Simulation summary

Within WC, the (001) facet of Pt2SnBi (Pmmn) (14.8-Å-thick slab) (remark: doubtful: it includes the strain energy of another functional's geometry) is found to have a surface formation energy of 0.75 J/m2.

The (010) facet of Ni2AuAgSn4 (C2/m) (8.2-Å-thick slab) was studied in PET-OMat-S (machine-learned potential), where its surface formation energy equals 0.79 J/m2.

Within r2SCAN, the (110) facet of FeCoNi4 (Pmm2) (6.0-Å-thick slab) is found to have a surface formation energy of 2.20 J/m2.

The (010) facet of CdSnAsSb (Cc) (13.4-Å-thick slab) was studied in HSEsol (remark: doubtful: it includes the strain energy of another functional's geometry), where its surface formation energy equals 0.53 J/m2.